First-principles data

* ClF5 [Cmc2_1, #36]: rev-vdW-DF2 (remark: doubtful: two programs disagree under rev-vdW-DF2) conduction-band effective mass 3.62 m₀
* lithium strontium bismuth antimonide Li4Sr4Bi3Sb [I4mm, #107], +1.5% [100] uniaxial strain: BLYP+D3(BJ) conduction-band effective mass 0.50 m₀
* InAl3PSb3 [R3m]: v2-sregTM conduction-band effective mass 0.11 m₀
* SiSe2 [C222_1, #20]: r2SCAN conduction-band effective mass 1.22 m₀
* Ba2AuS2Br [R-3m]: HSE06 conduction-band effective mass 0.63 m₀
* C16H11ISe [P1, #1]: LDA conduction-band effective mass 2.66 m₀
* vanadium fluoride VF5 [P4/n, #85]: r2SCAN (remark: doubtful) conduction-band effective mass 9.06 m₀
* CaH2F4 [Fddd, #70]: vdW-DF2 conduction-band effective mass 0.57 m₀
* InSeO3F [P-1]: r2SCAN conduction-band effective mass 0.79 m₀
* K6OSe2 [P-3m1]: PBEsol conduction-band effective mass 0.29 m₀
* Rb4Mg2SnSi [Amm2]: mBEEF conduction-band effective mass 0.19 m₀
* B8P6SbAs [Amm2, #38], -3.6% strain along [001], no Poisson relaxation: HSE06 conduction-band effective mass 0.29 m₀
* ZnLuPO [R-3m, #166]: r2SCAN conduction-band effective mass 0.35 m₀
* CsKVF2Br4 [I-4m2]: PBEsol (remark: doubtful) conduction-band effective mass 7.47 m₀
* LuLaH2O2S2 [Pm, #6]: r2SCAN conduction-band effective mass 1.92 m₀
* In2MgSiN4 [I-42m, #121], (001) biaxial strain, ε = +2.4%: HSE06 conduction-band effective mass 0.22 m₀